DFT results

Compound & Method & Shortest Ru–Si bond length between adsorbate and surface [angstrom] & Shortest Ru(adsorbate)–Ru(surface) bond length [angstrom] & Largest Ru-C bond length inside the adsorbate [angstrom] & Longest C-C bond length in the adsorbate [angstrom] \\
\hline
Ru(C6H6)* on mixed Ru/Si-terminated RuSi(110) (CsCl structure) & rev-vdW-DF2 & 2.37 & 2.87 & 2.26 & 1.43 \\